crystal  space group  case  theory  result
SnHf2S6  -  isolated sheet  HSEsol  CBM depth below vacuum 5.34 eV
Fe3Co  P4/mmm  -  MACE-MPA-0 (machine-learned potential)  cell volume per atom 11.8 Å³/atom
TiZrHf2O8  P2  +2% biaxial strain in the (001) plane  PET-MAD-S 1.6 (machine-learned potential)  cell volume per atom 13.6 Å³/atom
MnPt4  I4/mmm  -  GGA-PBEsol  density of states within about 0.2 eV of the Fermi energy 1.217 states/eV per atom; spin polarisation near the Fermi level 30.60 %; maximum local spin moment 3.522 Bohr magnetons